* MoPt3Pd3, slab cut parallel to the (0001) plane, about 9 Å thick, orientation given in the ordered crystal's axes, with nickel in place of the outermost palladium: r2SCAN meta-GGA work function 5.18 eV
* SrCO3 (Ama2, #40), (110)-oriented surface, 5.4 Å thin film: HSE06 hybrid DFT surface energy 0.42 J/m²
* kononovite (NaMgSO4F), neutral Mg antisite on the S site, periodic cell with 32 atoms: N12 onset of strong absorption (10 per μm) 7.851 eV, reflectance at 589 nm 3.401 %, refractive index at 589 nm 1.402, extinction coefficient at 589 nm 0.190, refractive index at 193 nm 1.689, extinction coefficient at 193 nm 0.056
* graphite (C) (P63/mmc, #194), substitutional Cl (site 1 of 2), 1 of 48 replaced: r2SCAN meta-GGA calculated gap between filled and empty levels 0.000 eV